First-principles data

With r²SCAN with HSE06 band edges, we obtain for a Co_{Ga} center in wurtzite GaN a ZPL position for hole capture by a center of charge -1 of 1.80 eV, a Franck-Condon shift d_FC for capture of a hole by a center of charge -1 of 0.36 eV, a ⟨ħω⟩ (h⁺ capture, initial q = -1) of 74 meV, a HR factor S, lower limit (h⁺ capture, charge state -1) of 5.0, a classical barrier ΔE_b for non-radiative hole capture in the -1 charge state of 1.41 eV and a vertical emission energy for radiative hole capture by the -1 state of 1.44 eV.
With HSE06, we obtain for a Nb_{U} center in UK2O4 (space group I4/mmm) (remark: further charges may be stable) a transition level (-1/+1) above E_v of 1.60 eV and a transition level (-1/+1) below E_c of 2.32 eV.
Calculations on the La_{Hf}-P_{Si} complex in HfSiO4 (space group I41/amd) with HSE06 yield a net spin moment at charge +1 of 1 μB, a net spin moment at charge 0 of 0 μB and a net spin moment at charge -2 of 0 μB.
With r²SCAN+rVV10, we obtain for AgTa2F12 (space group P-1) a distance to the convex hull of 0.0 meV per atom, an E_coh of 5.10 eV/atom, a mass density of 5.54 g/cm3 and a SOC-corrected formation energy of -3.066 eV/atom.
With r²SCAN, we obtain for a (10-11) slab of BaLi4 (space group P63/mmc) (outermost layer 2 Li, subsurface Ba) a work function φ of 2.51 eV.
Calculations on the (110) surface of Sr2PtIrO6 (space group C2/m) (ending in O over Sr, from the bulk band edges) with r²SCAN yield an IP of 4.35 eV.
Calculations on a H_{i} center in W2SeS3 (space group Pm) with r²SCAN+rVV10 with HSE06 band edges yield a ZPL position for hole capture by a center of charge 0 of 1.05 eV, a Franck-Condon shift d_FC for capture of a hole by a center of charge 0 of 0.09 eV, a ⟨ħω⟩ (h⁺ capture, initial q = 0) of 26 meV, a HR factor S, lower limit (h⁺ capture, charge state 0) of 3.4, a classical barrier ΔE_b for non-radiative hole capture in the 0 charge state of 2.61 eV and a vertical emission energy for radiative hole capture by the 0 state of 0.96 eV.
With r²SCAN, we obtain for a (0 1 1) slab of Ba3Ge2B6O16 (space group P-1) (outermost layer half a plane of Ba, subsurface B, from the bulk band edges) an E_vac − E_CBM of 0.19 eV.
With HSE06, we obtain for a (0 1 0) slab of Mn2Na3SbO6 (space group C2/m) (outermost layer NaMn, subsurface 2 O, from the bulk band edges) an E_vac − E_CBM of 1.72 eV.
With DD-RSH-CAM, we obtain for a S_{Sn} center in 4H-SnS2 (remark: further charges may be stable) a donor level (0/+1) above E_v of 0.45 eV and a donor level (0/+1) below E_c of 2.08 eV.
With r²SCAN, we obtain for a (2 0 -1) slab of Ag2B2SeS3 (space group C2) (outermost layer half a plane of Se, subsurface B) a surface energy of 0.37 J m⁻².
Calculations on the (001) surface of LaCoGe2 (space group Cmcm) (ending in LaCoGe2 over LaCoGe2) with r²SCAN yield a work function φ of 3.82 eV.
Calculations on a neutral Zn vacancy in ZnTa2O6 (space group Pbcn) (Zn-rich) with r²SCAN yield a formation energy before relaxation of 7.90 eV.
With r²SCAN, we obtain for a (1 1 1) slab of cubic Laves phase Rh2Y (outermost layer half a plane of Rh, subsurface Y) a mean of the two principal surface stresses (tension positive) of 2.8 N/m.
With r²SCAN+U, we obtain for the (101) surface of MnCrGeO6 (space group P42nm) (ending in O over Cr, O, O and Mn, from the bulk band edges) an IP of 7.77 eV.
Calculations on a Li_{Hg} center in Cd3HgTe4 (space group I-42m) (optimal growth conditions for forming the defect) with r²SCAN+rVV10 with HSE06 band edges yield a formation energy (charge +1, Fermi level at VBM) of 1.38 eV, a formation energy (charge 0, Fermi level at VBM) of 0.77 eV and a formation energy (charge -1, Fermi level at VBM) of 0.81 eV.